DFT results

formula; symmetry; functional; ΔHf [eV atom⁻¹]
BaCuSe3Y; No. 11; r2SCAN; -1.82
AsSi3Ta2; No. 129; r2SCAN; -0.45
BLi2Ni2; No. 127; PBEsol; -0.19
Ca6CoFeO24Se8; No. 82; r²SCAN+U; -1.89
C3HfSc2; No. 71; r2SCAN; -0.57
BaNb6O7; Cmmm; r2SCAN; -2.38
La2O4; No. 2; r2SCAN; -3.05
Ag4Be3Ge3Li2S12; No. 7; HSE06; -0.71
MoO6Te; No. 14; r2SCAN; -1.49
ordered Mg0.5Zn0.5O; No. 123; r2SCAN; -2.26
Co3CuInNb3Sn2; No. 44; r2SCAN; -0.14
CuNi17Se3Sn4Te; No. 99; r2SCAN; -0.17
copper(II) tantalate; No. 14; HSE06; -2.43
InTi2OTe2; P4/mmm; r2SCAN; -1.33
Ni2Sc3Zr3; No. 26; r2SCAN; -0.21
Cr5MnO28ReSc4; No. 1; r²SCAN+rVV10; -2.23